HSE06 gives S on N's site in h-BN (P63/mmc) a ZPL (h⁺ capture at q = 0) of 3.98 eV, a relaxation energy for hole capture in charge state 0 of 0.61 eV, a mean energy of the phonons coupled to hole capture by a centre of charge 0 of 94 meV, a lower bound to the Huang-Rhys S factor for hole capture at a centre in charge state 0 of 6.5, a classical barrier ΔEb for non-radiative hole capture in the 0 charge state of 4.62 eV and a peak emission energy Eem for hole capture at charge 0 (if radiative) of 3.37 eV. r²SCAN with HSE06 band edges predicts that Si on B's site in CaGaO(BO3) (Ccc2) has a ZPL (h⁺ capture at q = 0) of 4.72 eV, a relaxation energy for hole capture in charge state 0 of 2.18 eV, a mean energy of the phonons coupled to hole capture by a centre of charge 0 of 59 meV, a lower bound to the Huang-Rhys S factor for hole capture at a centre in charge state 0 of 37.2, a classical barrier ΔEb for non-radiative hole capture in the 0 charge state of 0.74 eV and a peak emission energy Eem for hole capture at charge 0 (if radiative) of 2.54 eV.